Simulation summary

| Formula | Symmetry | Case | expt. | Functional | Remark | Result |
|---|---|---|---|---|---|---|
| orthorhombic ordered In$_{0.25}$Ga$_{0.75}$As | Pmm2, #25 | neutral arsenic-on-gallium antisite defect (site 1 of 2), 32-site supercell | In0.25Ga0.75As (alloy, F-43m): band gap 1.18 eV (film, strained on GaAs, optical measurement) | HSE06 | - | computed largest gap near E$_F$ 0.568 eV; computed HOMO-LUMO energy gap ΔE$_{HL}$ 0.568 eV |
| Sc2GaAl3N6 | P4mm | Pb substituting for Al (site 3 of 3), 1 in 12 | - | HSE06 | doubtful | computed largest gap near E$_F$ 1.044 eV |
| InGa4Al3N8 | Cm | Mg substituting for Al (site 3 of 3), 1 in 9 | - | HSE06 | - | computed largest gap near E$_F$ 2.922 eV; computed HOMO-LUMO energy gap ΔE$_{HL}$ 0.000 eV |
| Sb2Te3 | - | sheet | - | HISS | - | computed largest gap near E$_F$ 1.167 eV; computed HOMO-LUMO energy gap ΔE$_{HL}$ 1.167 eV |
| monoclinic Pt$_2$V$_2$S$_3$Se$_5$ | Cm, #8 | tellurium substituting for sulfur (site 2 of 3), 1 out of 6 | - | HSE06+D3(BJ) | - | computed largest gap near E$_F$ 0.467 eV; computed HOMO-LUMO energy gap ΔE$_{HL}$ 0.467 eV; total spin moment m$_s$ of the cell 4 Bohr magnetons; largest on-site spin moment 1.492 Bohr magnetons |
| rhombohedral In$_2$S$_3$ (indium sulfide) | R-3c, #167 | - | In2S3 (β, I41/amd): band gap 2.0 eV (direct) | N12 | - | computed largest gap near E$_F$ 0.730 eV; computed HOMO-LUMO energy gap ΔE$_{HL}$ 0.730 eV |
| orthorhombic NbAg$_3$S$_2$Se$_2$ | Cmm2, #35 | molybdenum substituting for niobium, 1 out of 4 | - | DD-r2SCANH | doubtful | computed largest gap near E$_F$ 1.615 eV; computed HOMO-LUMO energy gap ΔE$_{HL}$ 1.615 eV |
| NiTeO2 | P1 | - | - | HSE06 | - | computed largest gap near E$_F$ 1.338 eV; computed HOMO-LUMO energy gap ΔE$_{HL}$ 1.338 eV; largest on-site spin moment 1.581 Bohr magnetons |